Computed values

At the DFT (r2SCAN) level, Li substituting for Pb (Li_Pb) in tetragonal PTO shows a Bader charge of the Li atom in charge state -1 of 0.91 e.
At the r2SCAN+rVV10 level, Li on Sb's site in stibnite Sb2S3 [Pnma] (on the 4c site with 6 S neighbours at a mean 2.84 Å) shows a Bader charge of the Li atom in charge state 0 of 0.91 e and a Bader charge of the Li atom in charge state -2 of 0.90 e.